Co3Fe2PtRe4 (P4mm); hybrid DFT (HSE06); theoretical band gap: 0.00 eV
Al3CuRu (I4mm); WC; volume: 13.5 Å³ per atom
AlCl6Cs2Tl (Fm-3m), -0.75% biaxial strain in the (111) plane; DD-PBE0; theoretical band gap: 5.98 eV
C3In3Sc (P63/mmc), on the lattice of ScGa3C3; DFT (r2SCAN); mean electron effective mass: 0.62 electron masses
Ba3ZrTi2O9 (Amm2), +1% biaxial strain in the (001) plane, other dimensions held; hybrid DFT (HSE06); theoretical smallest direct gap: 3.729 eV
Fe2Te3Tl (Cmcm), spins up-up-down-down; hybrid DFT (HSE06); largest spin moment on one atom: 2.958 μB
AlMg8 (I4/mmm); DFT (r2SCAN); elastic constant C33: 67.01 GPa; elastic constant C44: 30.83 GPa; Poisson's ratio (Hill average): 0.254; longitudinal speed of sound in a polycrystal: 6.364 km/s; transverse speed of sound in a polycrystal: 3.652 km/s; elastic Debye temperature: 432.5 K
YbPd2Pt (P4/mmm); hybrid DFT (HSE06); volume: 17.3 Å³ per atom
InGa4As5 (Cm); MACE-MPA-0 (machine-learned potential); bulk modulus: 59 GPa
CSc2Sr4 (I41/amd); SevenNet-l3i5 (machine-learned potential); elastic constant C44: 16.17 GPa; Poisson's ratio (Hill average): 0.281; longitudinal speed of sound in a polycrystal: 3.834 km/s; transverse speed of sound in a polycrystal: 2.118 km/s; elastic Debye temperature: 214.7 K
Mg2CdZnS4 (P3m1), P3m1 order with 20% unlike pairs; PBEsol+D3(BJ); theoretical band gap: 2.00 eV
AgAuCu6In4 (P3m1); mBEEF; density of states within about 0.4 eV of the Fermi level: 0.224 states/eV per atom
Al4IrRh3 (P4/mmm), -1% biaxial strain in the (110) plane; DFT (PBEsol); density of states within about 0.2 eV of the Fermi level: 0.285 states/eV per atom; energy relative to the unstrained cell: 3.580 meV/atom; mean in-plane stress, positive in tension: -4.398 GPa
Co3Nb2Pt (R-3m); MACE-MPA-0 (machine-learned potential); shear modulus (Hill average): 78.66 GPa; Young's modulus (Hill average): 211.9 GPa; elastic constant C11: 360.0 GPa; elastic constant C12: 194.4 GPa; elastic constant C13: 169.8 GPa; elastic constant C33: 299.4 GPa
CdI6K2Sn (R3); optB88-vdW (remark: doubtful: it includes the strain energy of another functional's geometry); formation energy: -1.22 eV per atom
MgS8Zn7 (I-42m); PET-OMat-S+D3(BJ) (machine-learned potential); elastic constant C44: 42.89 GPa; Poisson's ratio (Hill average): 0.317; longitudinal speed of sound in a polycrystal: 5.436 km/s; transverse speed of sound in a polycrystal: 2.815 km/s; elastic Debye temperature: 346.8 K
O6Pb2SnZr (Pmm2); DFT (PBEsol); mean electron effective mass: 0.35 electron masses
Ta3MoC4 (I4/mmm); DFT (PBEsol); formation energy: -0.49 eV per atom
O8PSc2V (I-4m2), at 1.5 GPa; PET-OMat-S (machine-learned potential); volume: 11.4 Å³ per atom
IrNb3 (Pm-3n), +1% uniaxial strain along [111]; DFT-LDA; density of states within about 0.2 eV of the Fermi level: 0.694 states/eV per atom
CaN6 (Fddd), -1.2% biaxial strain in the (100) plane; hybrid DFT (HSE06); longest distance from Ca to its first shell of neighbours: 2.615 Å; strain normal to the (100) plane: 0.857 %
B2 IrTi; DFT (r2SCAN) (remark: doubtful); mean Fermi velocity: 2.928 10⁵ m/s
Mn2SmSn2 (I4/mmm), on the lattice of SmMn2Ge2; PBEsol+U; density of states within about 0.2 eV of the Fermi level: 0.630 states/eV per atom; spin polarisation near the Fermi level: -14.82 %; largest spin moment on one atom: 4.944 μB
P3RbZn4 (R-3m); TASK; hole mass (harmonic mean over directions): 0.293 m_e